According to r²SCAN+rVV10, averaged at 300 K, TlGe2IBr4 (I4/mcm) has an avg. mh* of 1.36 m0.